Computed values

Task: estimate the PBEsol+DMFT result for Ti2VMoS8 [Pmm2].
Answer: maximum dynamically screened moment of a d shell in the paramagnetic state 0.267 Bohr magnetons, largest equal-time local magnetic moment of any d shell 1.799 Bohr magnetons and m*/m_band 1.246

Task: estimate the PBEsol+DMFT result for La2Mn3ZnSn4 [P-4m2] (in the La2Mn3ZnGe4 lattice).
Answer: maximum dynamically screened moment of a d shell in the paramagnetic state 2.768 Bohr magnetons and largest equal-time local magnetic moment of any d shell 3.057 Bohr magnetons

Task: estimate the PBEsol+DMFT result for La2Pd2Au3 [C2/m] ((010) biaxial strain, ε = -1.5%).
Answer: maximum dynamically screened moment of a d shell in the paramagnetic state 0.013 Bohr magnetons, largest equal-time local magnetic moment of any d shell 0.695 Bohr magnetons and m*/m_band 1.005

Task: estimate the PBEsol+DMFT result for MnB2 [P6/mmm].
Answer: maximum dynamically screened moment of a d shell in the paramagnetic state 1.573 Bohr magnetons and largest equal-time local magnetic moment of any d shell 2.338 Bohr magnetons

Q: What does PBEsol+DMFT give for VAu [P4/mmm] (uniaxial strain ∥ [001]: -3%)?
A: The maximum dynamically screened moment of a d shell in the paramagnetic state is 1.347 Bohr magnetons, the largest equal-time local magnetic moment of any d shell is 2.349 Bohr magnetons and the m*/m_band is 2.369.

Q: What does PBEsol+DMFT give for CoNi4Cu3 [P3m1] (in the CoAg4Cu3 lattice)?
A: The maximum dynamically screened moment of a d shell in the paramagnetic state is 1.337 Bohr magnetons, the largest equal-time local magnetic moment of any d shell is 1.786 Bohr magnetons and the m*/m_band is 2.947.

Task: estimate the PBEsol+DMFT result for Pb2RuTaO6 [P4/mmm] (at 10 GPa).
Answer: maximum dynamically screened moment of a d shell in the paramagnetic state 0.485 Bohr magnetons, largest equal-time local magnetic moment of any d shell 1.343 Bohr magnetons and m*/m_band 1.712

Q: What does PBEsol+DMFT give for IrPd2 [I4/mmm] (at 8 GPa)?
A: The maximum dynamically screened moment of a d shell in the paramagnetic state is 0.055 Bohr magnetons, the largest equal-time local magnetic moment of any d shell is 0.767 Bohr magnetons and the m*/m_band is 1.056.